Calculated properties

## 2H-CdI2 in #164, 2D slab, N = 2 layers
LAK results
directional harmonic mean hole mass ⟨1/m_h*⟩⁻¹: 0.597 m₀

## K2HCl in R-3m
DFT-HSE06 results
calculated E_g: 4.79 eV

## Sr2SnBiP2 in P4mm
DFT-r2SCAN results
ΔH_f: -0.82 eV/atom

## B1 Li1 O2 in No. 122, zinc atom occupying a boron lattice site, 25% Zn
DFT-PBEsol results
net spin magnetic moment per cell: 1 μB
largest atomic spin magnetic moment: 0.140 μB